Computed values

Within RPBE on rescaled rev-vdW-DF2 geometries, W(110) with one top-layer W atom replaced by In (remark: the same calculation in rev-vdW-DF2 missed its lab check on pure metals) is found to have a substitution energy of In for W (In referenced to gas-phase InH₃ minus 3/2 H₂, W to solid W) of -2.45 eV and a segregation energy relative to the equivalent site 4.4 Å below the surface (negative if this site is favored) of -2.78 eV. substitutional As at a lattice site 0.7 Å below the stepped Ir(211) surface (As relaxes off the site) was studied in RPBE on rescaled rev-vdW-DF2 geometries (remark: the same calculation in rev-vdW-DF2 missed its lab check on pure metals; metastable, as the impurity lies lower away from the site), where its substitution energy of As for Ir (As referenced to gas-phase AsH₃ minus 3/2 H₂, Ir to solid Ir) equals -0.67 eV and its segregation energy relative to the equivalent site 4.6 Å below the surface (negative if this site is favored) equals -1.89 eV. Within BEEF-vdW on rescaled rev-vdW-DF2 geometries, substitutional B at the Mo site 1.7 Å below the Si-terminated (10-11) surface of hexagonal MoSi₂ (B relaxes off the site) (remark: the same calculation in rev-vdW-DF2 missed its lab check on pure metals) is found to have a substitution energy of B for Mo (B referenced to gas-phase BH₃ minus 3/2 H₂, Mo to solid Mo) of 1.83 eV. Within RPBE on rescaled rev-vdW-DF2 geometries, H in place of one Ti atom 1.0 Å below the Si-terminated C54-TiSi2(111) surface (axes a < b < c, H sits at the side of the vacancy, whose formation is included) (remark: the same calculation in rev-vdW-DF2 missed its lab check on pure metals; the clean surface is partly reconstructed) is found to have a substitution energy (H taken from gaseous ½ H2, Ti returned to solid Ti) of 2.42 eV and a segregation energy relative to the equivalent site 4.7 Å below the surface (negative if this site is favored) of -1.48 eV. Cu in place of one Al atom 2.1 Å below the Al/Ni-terminated NiAl(110) surface was studied in rev-vdW-DF2 (remark: this method missed its lab check on pure metals), where its substitutional formation energy E_form (Cu supplied by solid copper, Al removed to solid aluminum) equals 1.24 eV and its segregation energy relative to the equivalent site 4.2 Å below the surface (negative if this site is favored) equals 0.16 eV. Within r2SCAN+rVV10 on rescaled rev-vdW-DF2 geometries, Cu(111) with one top-layer Cu atom replaced by Ta (remark: the same calculation in rev-vdW-DF2 missed its lab check on pure metals) is found to have a substitutional formation energy E_form (Ta supplied by solid tantalum, Cu removed to solid copper) of 1.69 eV and a segregation energy relative to the equivalent site 4.1 Å below the surface (negative if this site is favored) of 0.33 eV. Mo in place of one Si atom 4.5 Å below the Si-terminated CoSi2(111) surface was studied in BEEF-vdW on rescaled rev-vdW-DF2 geometries (remark: the same calculation in rev-vdW-DF2 missed its lab check on pure metals; the thin clean slab is slightly more stable with its upper planes slid), where its substitutional formation energy E_form (Mo supplied by solid molybdenum, Si removed to solid silicon) equals 0.59 eV and its segregation energy relative to the equivalent site 6.1 Å below the surface (negative if this site is favored) equals 0.02 eV. Within r2SCAN+rVV10 on rescaled rev-vdW-DF2 geometries, Sb substituting for one Si atom in the outermost atomic layer of Si-terminated NbSi₂(10-12) (remark: the same calculation in rev-vdW-DF2 missed its lab check on pure metals) is found to have a substitution energy of Sb for Si (Sb referenced to gas-phase SbH₃ minus 3/2 H₂, Si to solid Si) of -2.06 eV and a segregation energy relative to the equivalent site 4.1 Å below the surface (negative if this site is favored) of -2.06 eV. Ti-doped Rh(100) (one substitutional dopant, site 3.7 Å below the surface) was studied in rev-vdW-DF2 (remark: this method missed its lab check on pure metals), where its substitutional formation energy E_form (Ti supplied by solid titanium, Rh removed to solid rhodium) equals -2.22 eV. phosphorus incorporated at one Al lattice site 4.7 Å beneath the Al-terminated (001) surface of CuAl₂ (θ) was studied in rev-vdW-DF2 (remark: this method missed its lab check on pure metals), where its substitution energy of P for Al (P referenced to gas-phase PH₃ minus 3/2 H₂, Al to solid Al) equals 0.27 eV. Within RPBE on rescaled rev-vdW-DF2 geometries, the RuAl(110) slab with one Si atom substituted at the Ru site 2.1 Å below its Al/Ru-terminated surface (remark: the same calculation in rev-vdW-DF2 missed its lab check on pure metals) is found to have a substitutional formation energy E_form (Si supplied by solid silicon, Ru removed to solid ruthenium) of 0.09 eV and a segregation energy relative to the equivalent site 4.2 Å below the surface (negative if this site is favored) of -0.66 eV. In in place of one Ta atom 3.3 Å below the Si-terminated TaSi2(10-12) surface was studied in RPBE on rescaled rev-vdW-DF2 geometries (remark: the same calculation in rev-vdW-DF2 missed its lab check on pure metals), where its substitution energy of In for Ta (In referenced to gas-phase InH₃ minus 3/2 H₂, Ta to solid Ta) equals 2.29 eV and its segregation energy relative to the equivalent site 4.2 Å below the surface (negative if this site is favored) equals -0.46 eV. Within BEEF-vdW on rescaled rev-vdW-DF2 geometries, the IrAl(110) slab with one Hf atom substituted at the Al site 4.4 Å below its Al/Ir-terminated surface (remark: the same calculation in rev-vdW-DF2 missed its lab check on pure metals) is found to have a substitutional formation energy E_form (Hf supplied by solid hafnium, Al removed to solid aluminum) of 0.32 eV. Within r2SCAN+rVV10 on rescaled rev-vdW-DF2 geometries, substitutional Ti at the Al site 5.5 Å below the Al-terminated γ-TiAl(110) surface (indices of the four-atom cell) (remark: the same calculation in rev-vdW-DF2 missed its lab check on pure metals; the slab may have a lower magnetic state) is found to have a substitutional formation energy E_form (Ti supplied by solid titanium, Al removed to solid aluminum) of 1.11 eV. the Al₃Sc(111) slab with one Zr atom substituted at the Sc site 2.6 Å below its Al/Sc-terminated surface was studied in rev-vdW-DF2 (remark: this method missed its lab check on pure metals), where its substitutional formation energy E_form (Zr supplied by solid zirconium, Sc removed to solid scandium) equals -0.18 eV and its segregation energy relative to the equivalent site 4.9 Å below the surface (negative if this site is favored) equals -0.02 eV. the RhAl(110) slab with one B atom substituted at the Rh site 0.2 Å below its Al/Rh-terminated surface was studied in RPBE on rescaled rev-vdW-DF2 geometries (remark: the same calculation in rev-vdW-DF2 missed its lab check on pure metals), where its substitution energy of B for Rh (B referenced to gas-phase BH₃ minus 3/2 H₂, Rh to solid Rh) equals 2.48 eV and its segregation energy relative to the equivalent site 4.3 Å below the surface (negative if this site is favored) equals -1.15 eV. Within rev-vdW-DF2, N-doped Mo(111) (one substitutional dopant, site 0.7 Å below the surface) (N relaxes off the site) (remark: this method missed its lab check on pure metals) is found to have a substitution energy of N for Mo (N referenced to gas-phase NH₃ minus 3/2 H₂, Mo to solid Mo) of 0.75 eV and a segregation energy relative to the equivalent site 5.2 Å below the surface (negative if this site is favored) of -1.61 eV. C substituting for one Si atom in the outermost atomic layer of Si-terminated Mo₃Si(110) was studied in BEEF-vdW on rescaled rev-vdW-DF2 geometries (remark: the same calculation in rev-vdW-DF2 missed its lab check on pure metals), where its ΔEf(C_Si) vs. CH₄(g) − 2 H₂(g) and solid Si equals 3.17 eV and its segregation energy relative to the equivalent site 3.2 Å below the surface (negative if this site is favored) equals -1.84 eV. the CoSi(100) slab with one Al atom substituted at the Co site 0.9 Å below its Co/Si-terminated surface (Al relaxes off the site) was studied in BEEF-vdW on rescaled rev-vdW-DF2 geometries (remark: the same calculation in rev-vdW-DF2 missed its lab check on pure metals; the clean slab may be magnetic), where its incorporation energy of Al in place of Co with respect to crystalline Al and ferromagnetic crystalline Co equals 0.84 eV. Within RPBE on rescaled rev-vdW-DF2 geometries, O in place of one Ni atom 0.5 Å below the Ni/Si-terminated NiSi(111) surface (axes b < a < c, O relaxes off the site) (remark: the same calculation in rev-vdW-DF2 missed its lab check on pure metals) is found to have a substitution energy E_sub with μ_O = E(H₂O) − E(H₂) in the gas phase and μ_Ni from FM bulk Ni of 0.54 eV. Within r2SCAN+rVV10 on rescaled rev-vdW-DF2 geometries, substitutional Si at the Zr site 4.6 Å below the surface of Si-terminated ZrSi₂(021) (axes c < a < b) (remark: the same calculation in rev-vdW-DF2 missed its lab check on pure metals; metastable, as a structure with a displaced host atom lies lower) is found to have a substitutional formation energy E_form (Si supplied by solid silicon, Zr removed to solid zirconium) of 5.09 eV. As substituting for one Si atom at a depth of 3.0 Å in Si-terminated NiSi₂(111) was studied in r2SCAN+rVV10 on rescaled rev-vdW-DF2 geometries (remark: the same calculation in rev-vdW-DF2 missed its lab check on pure metals), where its substitution energy of As for Si (As referenced to gas-phase AsH₃ minus 3/2 H₂, Si to solid Si) equals 0.44 eV and its segregation energy relative to the equivalent site 4.6 Å below the surface (negative if this site is favored) equals 0.00 eV. Co-doped Ta(110) (one substitutional dopant, site 4.6 Å below the surface) was studied in r2SCAN+rVV10 on rescaled rev-vdW-DF2 geometries (remark: the same calculation in rev-vdW-DF2 missed its lab check on pure metals; a lower magnetic state may have been missed), where its substitution energy E_sub (Co from FM bulk Co, Ta to bulk Ta) equals 0.22 eV. Within RPBE on rescaled rev-vdW-DF2 geometries, Sb in place of one Ti atom 4.0 Å below the Al-terminated Al3Ti(110) surface (Sb relaxes off the site) (remark: the same calculation in rev-vdW-DF2 missed its lab check on pure metals) is found to have a substitution energy of Sb for Ti (Sb referenced to gas-phase SbH₃ minus 3/2 H₂, Ti to solid Ti) of 1.34 eV. P substituting for one Si atom in the outermost atomic layer of Si-terminated IrSi(011) (axes b < a < c) was studied in rev-vdW-DF2 (remark: this method missed its lab check on pure metals), where its substitution energy of P for Si (P referenced to gas-phase PH₃ minus 3/2 H₂, Si to solid Si) equals -0.38 eV and its segregation energy relative to the equivalent site 4.5 Å below the surface (negative if this site is favored) equals -0.40 eV. Within RPBE on rescaled rev-vdW-DF2 geometries, the Ga_W defect 5.1 Å beneath the Si-terminated surface of tetragonal WSi₂(112) (remark: the same calculation in rev-vdW-DF2 missed its lab check on pure metals) is found to have a substitution energy of Ga for W (Ga referenced to gas-phase GaH₃ minus 3/2 H₂, W to solid W) of 1.98 eV. Within RPBE on rescaled rev-vdW-DF2 geometries, Ag in place of one Ru atom 0.8 Å below the stepped Ru(10-15) surface (remark: the same calculation in rev-vdW-DF2 missed its lab check on pure metals) is found to have a substitutional formation energy E_form (Ag supplied by solid silver, Ru removed to solid ruthenium) of 0.44 eV and a segregation energy relative to the equivalent site 3.9 Å below the surface (negative if this site is favored) of -1.30 eV. Within DFT-r2SCAN, Mo_Nb substitutional defect in amorphous Ni₆₀Nb₄₀ (mean over sites) (remark: not checked against measurements; a learned potential made the glass; only 2 sites gave a value) is found to have a substitutional energy with respect to bulk molybdenum and bulk niobium of 0.48 eV. Hf in place of one Si atom in the top plane of the Si-terminated MnP-type RhSi(011) surface (axes b < a < c) was studied in r2SCAN+rVV10 on rescaled rev-vdW-DF2 geometries (remark: the same calculation in rev-vdW-DF2 missed its lab check on pure metals), where its substitutional formation energy E_form (Hf supplied by solid hafnium, Si removed to solid silicon) equals 0.43 eV. Within BEEF-vdW on rescaled rev-vdW-DF2 geometries, C substituting for one Ta atom at a depth of 1.3 Å in Al-terminated Al₃Ta(110) (C relaxes off the site) (remark: the same calculation in rev-vdW-DF2 missed its lab check on pure metals) is found to have a ΔEf(C_Ta) vs. CH₄(g) − 2 H₂(g) and solid Ta of 4.55 eV and a segregation energy relative to the equivalent site 4.0 Å below the surface (negative if this site is favored) of -0.07 eV.